DFT results

P vacancy near the interface between HfO2 and In-terminated InP(001), 2.0 Å into the InP from interface 2, the lower cation-terminated (001) face of InP against HfO2, at a site bonded to 4 In
functional: HISS
remark: one site in one model; the same calculation in HSE06 missed its lab check
effective correlation energy U_eff at charge state +2: -0.35 eV

N on O's site near the interface of monoclinic HfO2(001) on amorphous SiO2, 0.5 Å into the monoclinic HfO2 from interface 2, at a site bonded to 2 Hf + 1 Si
functional: TASK
remark: one site in one model; involves a charge at which the stack's own anions bond to each other; the same calculation in HSE06 missed its lab check
effective correlation energy U_eff at charge state +1: 0.11 eV
effective correlation energy U_eff at charge state 0: 1.04 eV

near-interface V_Si in the HfO2/SiO2/Si(110) gate stack, at a depth of 2.8 Å in the Si from interface 1, between its upper (110) surface and SiO2, site bound to 4 Si
functional: HISS
remark: one site in one model; includes a wider rearrangement of the stack; not converged with the cell's size; the same calculation in HSE06 missed its lab check
effective correlation energy U_eff at charge state +1: -0.23 eV

an O vacancy near the interface of HfO2 on GaAs(110), 4.2 Å into the amorphous HfO2 from interface 1, the upper (110) face of GaAs against HfO2, at a site bonded to 4 Hf
functional: r²SCAN
remark: one site in one model; a lower electronic state wasn't relaxed; includes a wider rearrangement of the stack; the same calculation in HSE06 missed its lab check
effective correlation energy U_eff at charge state -1: 0.42 eV

molybdenum on the silicon site near the a-SiO2/1L-MoS2 interface, within a-SiO2, 3.1 Å beyond interface 2, first shell of 4 O
functional: r2SCAN+rVV10
remark: one site in one model; includes a wider rearrangement of the stack; the defect moves or rebonds away from this site; not converged with the cell's size; the same calculation in HSE06 missed its lab check
effective correlation energy U_eff at charge state 0: 2.06 eV

H_i near the Al2O3/In0.5Ga0.5As(110) interface, 0.1 Å into the In0.5Ga0.5As from interface 2, the lower (110) face of In0.5Ga0.5As against Al2O3, bonded to 1 As at charge +1, bonded to 1 Ga at charge -1
functional: TASK
remark: one site in one model; its depth differs with its charge; the same calculation in HSE06 missed its lab check
effective correlation energy U_eff at charge state 0: -1.19 eV

near-interface arsenic vacancy in the Al2O3/Ga-terminated GaAs(001) stack, d = 1.7 Å from interface 1 on the GaAs side, upper GaAs (001) face with cation termination contacting Al2O3, 4×Ga coordination
functional: HSE06
remark: one site in one model; the defect moves or rebonds away from this site; includes a wider rearrangement of the stack; a lower state of another sort isn't counted; not converged with the cell's size; this method missed its lab check
effective correlation energy U_eff at charge state +2: 0.32 eV
effective correlation energy U_eff at charge state +1: 1.03 eV
effective correlation energy U_eff at charge state 0: 0.00 eV

oxygen interstitial defect in amorphous In-Ga-Zn oxide of metal composition In:Ga:Zn = 3:1:2, site hosting a peroxide anion at net defect charge 0, cation–O distances 1.99 Å (Zn), 2.29 and 2.36 Å (both In) for one atom, 2.15 and 2.48 Å (both In) for the other
functional: HSE06 (relaxed in HSE06)
remark: a learned potential made the glass; not checked against measurements, and a related check on crystals missed; one site in one model
correlation energy U including structural relaxation: -0.56 eV

O_i near the SiO2/GaN(1-100) interface, in amorphous SiO2, 0.7 Å from interface 1, coordinated by 2 Ga and 1 Si in charge state +2 and by 1 Ga and 1 Si in charge state -2
functional: TASK
remark: one site in one model; includes a wider rearrangement of the stack; the defect moves or rebonds away from this site; the same calculation in HSE06 missed its lab check
effective correlation energy U_eff at charge state +1: 0.03 eV
effective correlation energy U_eff at charge state 0: 1.42 eV

a Si vacancy near the interface of SiO2 on Si(111), 4.9 Å into the Si from interface 1, at a site bonded to 4 Si
functional: r²SCAN
remark: one site in one model; a nearby site is lower; a lower state of another sort isn't counted; the defect moves or rebonds away from this site; the same calculation in HSE06 missed its lab check
effective correlation energy U_eff at charge state -1: 0.33 eV

H_i near the Si3N4/GaN(1-100) interface, depth of 1.3 Å in amorphous Si3N4 from interface 2, 1 N neighbor(s) in charge state +1, 1 Si neighbor(s) in charge state -1
functional: TASK
remark: one site in one model; the H stays a proton, with its electrons on the stack's own atoms; its depth differs with its charge; the same calculation in HSE06 missed its lab check
effective correlation energy U_eff at charge state 0: -3.06 eV